First-principles data

Crystal	Space group	System	Functional	Change of the net moment by a vacancy [μB]
Gd3YO6	Ia-3, No. 206	neutral oxygen monovacancy (V(O))	DFT (r2SCAN)	0.00
Mg3HgS4	I-42m, No. 121	neutral sulfur monovacancy (V(S))	hybrid DFT (HSE06)	0.00
trigonal Mg3Sb2	-	neutral magnesium monovacancy (V(Mg))	r2SCAN+rVV10	0.00
Ca2InN	Cmcm, No. 63	neutral nitrogen monovacancy (V(N))	DFT (r2SCAN)	0.00
RhO2	P42/mnm, No. 136	neutral oxygen monovacancy (V(O))	DFT (r2SCAN)	-1.63
CuHgInTe3	Cm, No. 8	neutral copper monovacancy (V(Cu))	r2SCAN+rVV10	0.00
Zn3Al2Te6	P1, No. 1	neutral aluminum monovacancy (V(Al))	r2SCAN+rVV10	0.00
Ir	-	neutral iridium vacancy (V(Ir))	DFT (r2SCAN)	0.00
CrGeO4	I41md, No. 109	neutral germanium monovacancy (V(Ge))	DFT (r2SCAN)	-4
Pb5Zr2Ti3O15	Pmm2, No. 25	neutral lead monovacancy (V(Pb))	DFT (r2SCAN)	0.00
NaAuIn2	Cmcm, No. 63	neutral gold monovacancy (V(Au))	DFT (r2SCAN)	0.00
LiMoN2	P63/mmc, No. 194	neutral nitrogen monovacancy (V(N))	DFT (r2SCAN)	-3.28
Zr3TlS	Cmcm	neutral S vacancy	DFT (r2SCAN)	0.00
ZrRhSi2	Pnma, No. 62	neutral rhodium monovacancy (V(Rh))	DFT (r2SCAN)	0.00
LuTaRu2	Fm-3m, No. 225	neutral tantalum monovacancy (V(Ta))	DFT (r2SCAN)	0.00
CuIn2PSe2	I-4m2, No. 119	neutral copper monovacancy (V(Cu))	r2SCAN+rVV10	0.00
CoAsS	P213	neutral As vacancy	DFT (r2SCAN)	1
MnWO4	P2/c	neutral W vacancy	r2SCAN+U	2
AgZn2AlTe4	I-42m	neutral Te vacancy	r2SCAN+rVV10	0.00
Zn5SeS4	I-4, No. 82	neutral zinc monovacancy (V(Zn))	r2SCAN+rVV10	1.06
defect chalcopyrite ZnGa2Se4	-	neutral gallium monovacancy (V(Ga))	r2SCAN+rVV10	1
1:2 ordered perovskite Ba3CoNb2O9	-	neutral oxygen monovacancy (V(O))	r2SCAN+U	2
Ag2CdSiSe4	I-42m, No. 121	neutral cadmium monovacancy (V(Cd))	r2SCAN+rVV10	0.00
Fe5Ni4	I4/mmm, No. 139	neutral nickel monovacancy (V(Ni))	DFT (r2SCAN)	-0.25